| Crystal | System | Method | Remark | V_Voronoi of the Ti solute [Å3] |
|---|---|---|---|---|
| Ti substituting for Ru at the coincidence interface of RuAl(110) with Si-terminated 3C-SiC(111) | most stable site, one solute atom per 1.64 nm², matched at 13:20 surface cells, rotated by 16.1°, SiC strained by 0.8% and -1.3% | r2SCAN | an idealized interface, with no sites tried inside the SiC; the host has moments that may be an artifact | 15.0 |